DFT results

Task: estimate the r2SCAN+rVV10 result for the Cr_i defect in alpha-germanium telluride (space group R3m, #160).
Answer: distance from the Cr atom to its nearest neighbour, Te (charge +2) 2.72 Å, distance from the Cr atom to its nearest neighbour, Ge (charge +1) 2.73 Å and distance from the Cr atom to its nearest neighbour, Ge (charge 0) 2.70 Å